{"compound": "clean Cu(111) surface", "system": "reaction HfCpCl3 → Hf(C5H5)Cl2* + Cl* (HfCpCl3 = trichloro(cyclopentadienyl)hafnium) at a full inhibitor layer of aniline (bound by aniline → C6H6N* + ½ H2; 5.4 per nm²), less one molecule per cell,, A = 1.48 nm² per cell", "method": "r2SCAN+rVV10", "Bader atomic charge of the Cu atom taking part in the reaction, at the transition state [e]": 0.02, "Bader atomic charge of the Hf atom taking part in the reaction, at the transition state [e]": 2.30, "Bader atomic charge of the Cl atom taking part in the reaction, at the transition state [e]": -0.71}